First-principles data

[GGA-PBEsol] ordered AlAs0.4P0.6 (#160), +1.5% isotropic strain within the (0001) plane: total (electronic + ionic) dielectric constant = 11.1
[MACE-MPA-0 (machine-learned potential)] W4Mo3 (R-3m) (remark: without LO-TO splitting): top zone-centre optical mode = 232 cm⁻¹
[GW (G0W0@r2SCAN)] Ga2AlSb3 (#20): calculated lowest direct band-gap energy E_dir = 1.311 eV
[LDA] Cs4I3F (#221): G_VRH = 5.71 GPa, E_Hill = 15.10 GPa, highest Γ-point phonon frequency of the simulation cell = 93.21 cm⁻¹, Poisson's ratio (Voigt–Reuss–Hill average) = 0.322, longitudinal acoustic velocity (polycrystalline average) = 2.317 km/s, isotropic aggregate VS = 1.188 km/s